{"formula": "δ-HfN", "case": "-1.5% equibiaxial strain in (001)", "xc": "DFT (PBE)", "remark": "without LO-TO splitting", "highest zone-center phonon frequency [cm-1]": 525}
{"formula": "orthorhombic VMoSi4", "sg": "#22", "xc": "MACE-MPA-0 (machine-learned potential)", "remark": "without LO-TO splitting", "highest zone-center phonon frequency [cm-1]": 425}
{"formula": "rhombohedral ordered Zr0.5Ti0.5C", "sg": "#166", "xc": "PET-OMAD-S (machine-learned potential)", "remark": "without LO-TO splitting", "highest zone-center phonon frequency [cm-1]": 691}
{"formula": "rhombohedral AgNiAsCl", "sg": "#160", "xc": "SevenNet-0 (machine-learned potential)", "remark": "doubtful: it relaxed to a cell whose proportions differ from the given one's by over 8%; without LO-TO splitting", "highest zone-center phonon frequency [cm-1]": 280}